a Ga vacancy near the interface of pseudomorphic Al0.25Ga0.75N on GaN(0001), 4.2 Å into the GaN from interface 2, the N face, (000-1), of GaN against Al0.25Ga0.75N, at a site bonded to 4 N by HISS (remark: one site in one model; the defect moves or rebonds away from this site; includes a wider rearrangement of the stack; the same calculation in HSE06 missed its lab check) => transition level above valence band of GaN (+4/+3) 0.36 eV, transition level above valence band of GaN (+3/0) 1.05 eV
amorphous Al2O3 capped with amorphous ZrO2, O vacancy (charge 0; 1.9 Å into the amorphous ZrO2 from the interface; nearest its centre are Zr at 2.0 Å, Zr at 2.1 Å and Zr at 2.2 Å) in a stack by PBEsol on HSE06 geometries (remark: atoms' shifts narrowly missed their lab check; one small model of the interface) => initial-state O 1s binding-energy shift caused by the defect (one atom 2.8 Å from the defect's centre) 0.25 eV, initial-state O 1s binding-energy shift caused by the defect (one atom 2.9 Å from the defect's centre) 0.01 eV, initial-state O 1s binding-energy shift caused by the defect (mean over 2 atoms 3.0 Å from the defect's centre) 0.06 eV, initial-state O 1s binding-energy shift caused by the defect (one atom 3.1 Å from the defect's centre) -0.01 eV, initial-state O 1s binding-energy shift caused by the defect (one atom 3.3 Å from the defect's centre) -0.02 eV, initial-state Zr 3d binding-energy shift caused by the defect (one atom 3.5 Å from the defect's centre) -0.05 eV
cubic diamond (C), S_C, charge -1, spin 1/2, about C2v symmetry, nucleus: C with 4 C at 1.52 to 1.55 Å, 2.54 Å from the atom with the most spin, mean of 2 alike by DD-PBE0 on HSE06 geometries (remark: probably depends on the cell's size) => isotropic ¹³C hyperfine coupling a 25.8 MHz, axial ¹³C hyperfine coupling b (A∥ = a + 2b) 0.62 MHz, net spin on the atom (in its Voronoi cell) 0.010 electrons
antimony diffusion along the Σ5 (210)[001] symmetric tilt grain boundary in fcc iridium by RPBE (remark: the same calculation in r2SCAN missed its lab check) => energy of the substitutional Sb above the most stable state of Sb there 0.00 eV, energy of the pair of substitutional Sb and a vacancy on Ir sites above the most stable state of Sb there 0.09 eV, energy of the Sb interstitial or interstitialcy above the most stable state of Sb there 1.63 eV